tetragonal Ti2CuZn [P4/mmm, tetragonal] was studied in DFT-r2SCAN, where its unscreened plasma energy of the conduction electrons equals 2.90 eV, its minimum unscreened ħω_p over polarizations equals 2.08 eV, its lowest bulk plasmon energy equals 14.65 eV, its −ε1/ε2 at 633 nm equals 0.05, its solar-weighted absorptance of an optically thick sample equals 46 % and its fraction of daylight transmitted by a 10-nm-thick film equals 27 %. monoclinic IrPdSb [P21/m, monoclinic] was studied in DFT-r2SCAN, where its unscreened plasma energy of the conduction electrons equals 3.04 eV, its minimum unscreened ħω_p over polarizations equals 2.89 eV, its lowest bulk plasmon energy equals 20.87 eV, its solar-weighted absorptance of an optically thick sample equals 46 %, its fraction of daylight transmitted by a 10-nm-thick film equals 17 % and its spectral width of the indefinite-permittivity range equals 0.00 eV.